- K3Ta2NbO9 (Cmmm), neutral tantalum vacancy, 30-atom supercell: HSE06 net spin moment of the cell 5 μB, largest spin moment on one atom 0.993 μB